Computed values

chlorinated monoclinic HfO2(-111) with 2.3 terminal Cl per nm² and 6.9 bridging Cl per nm², one impact of a neutral 50 eV Ar atom, incident along the surface normal, on a trajectory passing 0.48 Å from the Cl atom 1.1 Å above the top and 1.72 Å from the Hf atom 0.6 Å below the top, substrate at 0 K, at the moment of maximum force on the projectile by PBEsol on r2SCAN geometries (remark: not checked against measurements; one trajectory, not a mean) -> E_pot relative to the resting slab plus the isolated projectile 20.98 eV